Computed values

Pt₃Ir in Pm3̄m, #221, Ni substitutional on Ir, sublattice concentration 1/8 by WC → density of states within about 0.4 eV of the Fermi level 1.469 states/eV per atom
In₂AgSc₃ in P3̄m1, #164, Zn substitutional on Ag, sublattice concentration 1/6 by DFT (PBEsol) → density of states within about 0.4 eV of the Fermi level 0.813 states/eV per atom
Zn₇Ta in Fm3̄m, #225, neutral Ta-on-Zn antisite defect (next to 12 Zn), 32 atoms per supercell by r²SCAN+rVV10 → density of states within about 0.4 eV of the Fermi level 0.260 states/eV per atom
Zn₂IrMg in I4/mmm, #139, Ru substitutional on Ir, sublattice concentration 1/9 by DFT (PBEsol) → density of states within about 0.4 eV of the Fermi level 0.368 states/eV per atom
SrCa2LaRu in P4/mmm, neutral La vacancy, 30-atom cell by DFT (PBEsol) → density of states within about 0.4 eV of the Fermi level 0.878 states/eV per atom
gupeiite (triiron silicide), Rh substitutional on Fe (next to 8 Fe), sublattice concentration 1/24 by r2SCAN meta-GGA → density of states within about 0.4 eV of the Fermi level 0.780 states/eV per atom, spin polarisation near the Fermi level -49.02 %, net spin moment of the cell 52.69 μB, largest spin moment on one atom 2.673 μB
TlTi₂C in P6₃/mmc, #194, N substitutional on C, sublattice concentration 1/8 by r2SCAN meta-GGA → density of states within about 0.4 eV of the Fermi level 0.350 states/eV per atom
Pd₂PtHf in Cmcm, #63, neutral Pt-on-Hf antisite defect, 32 atoms per supercell by HSE12 → density of states within about 0.4 eV of the Fermi level 0.249 states/eV per atom
AlNiMnNb in F4̄3m, #216 by DFT (PBEsol) → density of states within about 0.4 eV of the Fermi level 0.833 states/eV per atom
V15Rh in Pm-3m by HSE06 hybrid DFT → density of states within about 0.4 eV of the Fermi level 1.105 states/eV per atom
Sn₂Rh in I4/mcm, #140, Hf substitutional on Rh, sublattice concentration 1/8 by vdW-DF3-opt1 → density of states within about 0.4 eV of the Fermi level 0.430 states/eV per atom
Sn₃AgNi₁₂ in P4/mmm, #123, Co substitutional on Ni (site 1 of 5), 4.17% Co doping by r2SCAN meta-GGA → density of states within about 0.4 eV of the Fermi level 0.815 states/eV per atom, spin polarisation near the Fermi level -37.08 %, net spin moment of the cell 6.865 μB, largest spin moment on one atom 2.085 μB
Zn₅Pd₆Hf in Cmmm, #65 by HSE12 → density of states within about 0.4 eV of the Fermi level 0.224 states/eV per atom
IrMgP in Pnma, #62 by HSE06 hybrid DFT → density of states within about 0.4 eV of the Fermi level 0.232 states/eV per atom
NbW₂TiSe₈ in P6̄m2, #187, neutral Ti-on-W antisite defect, 36 atoms per supercell by MS-B86bl → density of states within about 0.4 eV of the Fermi level 0.446 states/eV per atom
AlCu₃Ca₄ in Pmm2, #25, Li substitutional on Cu (site 1 of 3), sublattice concentration 1/12 by r²SCAN+SOC → density of states within about 0.4 eV of the Fermi level 0.638 states/eV per atom